According to r2SCAN+SOC, the Vac_F (q = 0) defect (6-fold site) in tetragonal CuCsF3 in I4/mcm, no. 140 (30 atoms per supercell) has a DOS within ~0.4 eV of E_F of 0.250 states/eV per atom.